First-principles data

Q: What does PBE0-D3(BJ)//ωB97X-D3(BJ) give for gaseous Se(OMe) (name: methoxoselenium) (remark: not checked against measurements)?
A: The vertical ionization energy is 8.85 eV, the adiabatic ionization energy is 8.69 eV, the vertical electron affinity is 1.55 eV, the adiabatic electron affinity is 1.77 eV and the anion vertical detachment energy is 1.89 eV.

Task: estimate the r²SCAN result for interstitial Ru diffusion in o-HfO2 (Pca2_1) (path: the lowest for long-range travel along one line, charge +1) (remark: a rival form or path lies close; a loosely converged saddle; not checked against measurements).
Answer: migration volume (positive if pressure raises the barrier) 1.5 Å³

Q: What does ωB97X-D3(BJ) give for the gas-phase reaction WF6 + HI → WF5I + HF?
A: The W-I distance (new bond in the first product) is 2.60 Å, the W-I Mayer bond order (new bond in the first product) is 1.25, the Hirshfeld charge on the W in the first product is 0.85 e, the H-F distance (new bond in the second product) is 0.93 Å and the H-F Mayer bond order (new bond in the second product) is 0.97.

Q: What does r2SCAN+rVV10 give for a C atom (in CH3In; bonded to 3 H and In) of reacted InMe3 (split into CH3In (on Ru) and 2 × CH3 (on Ru)) on bare Ru(0001) surface (coverage = 0.99/nm2) (remark: other products may be lower)?
A: The bond length C-H is 1.09 Å, the bond length C-In is 2.15 Å and the height above the adsorbate-free surface's top heavy atom is 4.4 Å.

Task: estimate the rev-vdW-DF2//r2SCAN+rVV10 result for HfCl4 adsorbed on a full inhibitor layer of ethanol (bound by EtOH → C2H5O* + ½ H2; 6.7 per nm²) on clean TiN(100) (1.78 nm² surface unit cell) (remark: not checked against measurements).
Answer: molecular adsorption energy (negative if bound) -0.32 eV

Q: What does r2SCAN+rVV10 give for anatase TiO2 with 1 Zn for Ti and 1 O vacancy in 12 formula units (lowest arrangement found, stress-free, space group Cm) (remark: not checked against measurements)?
A: The effective coordination number of Zn is 4.3, the largest displacement of Zn from its ideal site is 0.24 Å and the largest displacement of O from its ideal site is 0.92 Å.

Q: What does r2SCAN-D4//ωB97X-D3(BJ) give for the H-loss channel forming SO⁻ in DEA to gaseous S(O)H (remark: not checked against measurements)?
A: The thermochemical threshold energy at 0 K is 1.42 eV.

Q: What does transition-state theory on r2SCAN+rVV10 give for the reaction O-H* + Hf(MeCp)2Me(OMe) → O-Hf(MeCp)2(OMe)* + CH4 (Hf(MeCp)2Me(OMe) = methoxo(methyl)bis(methylcyclopentadienyl)hafnium) at a full inhibitor layer of (dimethylamino)trimethylsilane (bound by SiMe3(NMe2) + H* → SiC3H9* + C2H7N; 2.8 per nm²), less one molecule per cell, on amorphous SiO2 surface with an OH density of 4.1 nm⁻² (at a gas pressure of 10 Pa, in a 1.45 nm² simulation cell) (remark: not checked against measurements; one patch of a glass that a learned potential made; the slab has a lower form; with estimated vibrations)?
A: The log10 of the net rate per site in s⁻¹, ignoring competing reactions (150 °C) is -7.5, the log10 of the net rate per site in s⁻¹, ignoring competing reactions (250 °C) is -6.8 and the log10 of the net rate per site in s⁻¹, ignoring competing reactions (350 °C) is -6.3.

Task: estimate the r²SCAN result for an In atom (neighbours O at 2.05, 2.14, 2.15, 2.15 and 2.31 Å; nearest metal Zn at 2.97 Å; 2.11 Å from the defect) with the most spin in its sphere at an O vacancy holding one H (charge 0; as H on metal; the missing O was bonded to 3 In; nearest metals In at 2.1 Å, In at 2.1 Å, In at 2.2 Å, Zn at 2.9 Å and Ga at 3.5 Å) in InGaZnO4 quenched into the amorphous state at 3 K ps⁻¹ (remark: a learned potential made the glass; it may ionize in a larger cell; this form is never the stable one in HSE06).
Answer: net s spin on the atom (in its PAW sphere) 0.038 electrons, net p spin on the atom (in its PAW sphere) 0.034 electrons and net d spin on the atom (in its PAW sphere) 0.011 electrons

Task: estimate the RPBE//r2SCAN+rVV10 result for the reaction SiH2* → Si* + H2(g) (elimination from an adsorbed fragment; the group's H leaves with one of its own H atoms) bridging the two atoms of one dimer (Si and Si) on otherwise H-covered Si(001)-2×1 (2.36 nm² cell) (remark: not checked against measurements).
Answer: reaction energy (to the separated products) 1.39 eV, reaction energy (to the adsorbed products, before desorption) 1.41 eV and desorption energy of the gaseous product -0.02 eV

Q: What does HSE06 on r2SCAN geometries give for GaAs (F-43m) at a substitutional C doping level of 6.9×10²⁰ cm⁻³ (As-site dopant fraction x = 3.12%) (periodic neutral impurities, r2SCAN lattice of the undoped host, spin-orbit coupling neglected) (remark: this method missed its lab check)?
A: The calculated change in the band gap on doping (between the host-like band edges) is -0.183 eV.

Task: estimate the optB88-vdW//r2SCAN+rVV10 result for the reaction Hf(OiPr)4 → C12H27HfO4* + H* (by C-H scission; Hf(OiPr)4 = tetraisopropoxohafnium) on bare Cu(111) (1.48 nm² cell) (remark: r2SCAN+rVV10 missed its lab check on barriers).
Answer: activation barrier (from the adsorbed state) 1.01 eV and transition-state energy (relative to the separated reactants) -0.69 eV

Task: estimate the r2SCAN+rVV10 result for the band of the O-H stretch of hydrogen-bonded OH2 bonded to Ga (the 2nd highest in wavenumber of 5 such; one mode per cell) on GaN(0001) with Ga on-top site coverages θ(OH) = 0.75 and θ(H2O) = 0.25 (1.0 nm² supercell) (remark: not checked against measurements; the slab has an unscreened polarization field).
Answer: infrared intensity (per cell, field normal to the surface) 3.4 km/mol

Task: estimate the PBEsol (partly with r2SCAN force constants) + T-matrix and Boltzmann transport result for H on O's site in wurtzite BeO (P63mc) (charge -1, H relaxed off the site, like an interstitial beside a vacancy, no free-carrier scattering, 1e20 defects/cm³) (remark: the same calculation in r2SCAN missed its lab check on dopants that give free carriers; the defect's scattering is probably a little low).
Answer: mean phonon-defect scattering rate (3 THz) 1.8 ns⁻¹, mean phonon-defect scattering rate (4 THz) 6.8 ns⁻¹, mean phonon-defect scattering rate (6 THz) 53 ns⁻¹, mean phonon-defect scattering rate (8 THz) 100 ns⁻¹, mean phonon-defect scattering rate (12 THz) 150 ns⁻¹ and mean phonon-defect scattering rate (16 THz) 160 ns⁻¹

Task: estimate the r²SCAN result for interstitial H (charge 0; as H on metal; nearest metals Zn at 1.7 Å, In at 2.6 Å, In at 2.7 Å, Zn at 3.0 Å and Ga at 3.0 Å) in amorphous oxide with a metal composition of In:Ga:Zn = 3:1:2 (remark: not checked against measurements; a learned potential made the glass; the structure isn't a minimum in HSE06; this form is never the stable one in HSE06).
Answer: standard deviation of the whole ESR pattern from In, Ga and H hyperfine splittings 20.5 mT, standard deviation of the whole ESR pattern from In, Ga and H hyperfine splittings (without the nucleus that adds most) 9.9 mT and participation ratio of the spin (as a share of a cell of about 170 atoms) 0.034

Task: estimate the HSE result for a Ca-on-Ti substitution (CaTi) in rutile TiO2 (P4_2/mnm) (chemical potentials referenced to the elemental phases) (remark: a hybrid suits this metal reservoir poorly; not checked against measurements).
Answer: formation energy with Fermi level in mid gap 3.64 eV, most stable charge with Fermi level in mid gap -2 e, formation energy with Fermi level at valence band top (charge 0) 6.37 eV and formation energy with Fermi level at valence band top (charge -2) 7.05 eV

Q: What does HISS give for O vacancy in the vicinity of the a-InGaZnO4/a-Al2O3 interface (0.2 Å into the amorphous InGaZnO4 from interface 1, total charge +2, reaction: H in the O vacancy + H on a nearby anion → the vacancy + H2) (remark: one path at one site in one model; not checked against measurements)?
A: The forward barrier is 1.69 eV, the reverse barrier is 0.85 eV and the reaction energy (final less initial state) is 0.84 eV.

Task: estimate the rev-vdW-DF2 result for CH3CH2OH* dissociation to CH3CH2O* + H* on CO/Rh(111) with 9.9 CO species/nm² (1.01 nm² surface supercell) (remark: this method missed its lab check on clean surfaces' barriers).
Answer: activation barrier from the adsorbed reactant 1.32 eV, reverse activation barrier from the separately adsorbed products 0.80 eV, energy of the transition state relative to the gas-phase reactant 0.56 eV and energy of the transition state less that on the clean surface, both relative to the gas 0.51 eV

Q: What does RPBE give for Σ3 [1-10]((441)/(225)) asymmetric tilt GB of fcc Ir (remark: not checked against measurements)?
A: The work of separation is 4.28 J/m².

Task: estimate the CCSD(T)//ωB97X-D3(BJ) result for C2H → CH + C (gas phase) (parent molecule: ethynyl radical) (remark: not checked against measurements).
Answer: bond dissociation energy at 0 K 7.51 eV

Task: estimate the ωB97M-V/SMD//B3LYP-D4 result for Si-C cleavage by HF2⁻(aq) in Si(OH)3-CH2SiH3 (cluster model for SiC or SiCO) (no further explicit waters, etchant at 1 mol/L, associative path) (remark: this method missed its lab check; B3LYP-D4 and ωB97M-V disagree, so the saddle may be misplaced; with so few waters the separated reactants lie too high, so the etchant seems too reactive).
Answer: Gibbs energy barrier at 25 °C (largest rise from the reactants or any minimum reached first) 121.5 kJ/mol, log10 of the Eyring rate per bond in s⁻¹ (25 °C, 1 mol/L of etchant) -8.5 and log10 of the second-order Eyring rate constant per bond in L mol⁻¹ s⁻¹ (25 °C, dilute limit) -8.0

Q: What does PBE0-D3(BJ)//ωB97X-D3(BJ) give for the gas-phase dissociative ionization e⁻ + BCl2(OtBu) → BCl2 + OtBu⁺ (rearranged) + 2 e⁻ (remark: not checked against measurements)?
A: The thermochemical threshold energy at 0 K is 11.51 eV.

Task: estimate the B2GP-PLYP-D3(BJ)//ωB97X-D3(BJ) result for the gas-phase DI channel e⁻ + TeI2 → 2e⁻ + TeI⁺ + I (remark: not checked against measurements).
Answer: thermochemical threshold energy at 0 K 9.87 eV

Q: What does PBE0-D3(BJ)//ωB97X-D3(BJ) give for the gas-phase dissociative electron attachment e⁻ + Si(OEt) → Si + OEt⁻ (remark: not checked against measurements)?
A: The thermochemical threshold energy at 0 K is 2.91 eV.

Q: What does ωB97M-V//ωB97X-D3(BJ) give for the gas-phase reaction OsF6⁻ → OsF5⁻ + F (remark: not checked against measurements)?
A: The dissociation energy at 0 K is 4.74 eV.

Q: What does CCSD(T)//ωB97X-D3(BJ) give for the gas-phase ion-pair dissociation e⁻ + AlClBr → AlBr⁺ + Cl⁻ + e⁻ (remark: not checked against measurements)?
A: The thermochemical threshold energy at 0 K is 8.52 eV.

Task: estimate the ωB97M-V//ωB97X-D3(BJ) result for gaseous RuF2(NH2)⁺ (triplet, cation of: amidodifluororuthenium).
Answer: electronic energy of the quintet relative to the triplet 0.25 eV

Task: estimate the GGA-PBEsol result for interstitial C diffusion in cubic In2O3 (path: the lowest for long-range travel, charge +4) (remark: not checked against measurements).
Answer: migration barrier 1.58 eV

Q: What does rev-vdW-DF2 give for the reaction HI* + O* → OH* + I* on Al/Co-terminated CoAl(110) (remark: this method missed its lab check; no saddle was found on the path)?
A: The energy of the proposed path's top above the separately adsorbed reactants is 0.09 eV.

Task: estimate the ωB97M-V//ωB97X-D3(BJ) result for the separation of gas-phase Al(PH3) into neutral Al and PH3 fragments (remark: not checked against measurements).
Answer: bond dissociation energy at 0 K 0.24 eV

Task: estimate the ωB97M-V//ωB97X-D3(BJ) result for the gas-phase dissociative electron attachment e⁻ + GeH2(NMe2) → GeH(NMe2)⁻ + H (remark: not checked against measurements).
Answer: thermochemical threshold energy at 0 K 1.41 eV

Task: estimate the PBEsol ΔSCF on HSE06 geometries result for an O atom (bonded to 2 Si at 1.64 to 1.66 Å with an angle of 138°; 2.1 Å into the amorphous SiO2 from the interface) in a stack of SiO2 on Si3N4 (model 2) (remark: atoms' shifts narrowly missed their lab check; one small model of the interface).
Answer: core-level O 1s binding-energy shift (relative to the mean line inside the amorphous SiO2) -0.24 eV, initial-state part of the O 1s shift (relative to the mean line inside the amorphous SiO2) 0.05 eV and final-state (screening) part of the O 1s shift (relative to the mean line inside the amorphous SiO2) -0.29 eV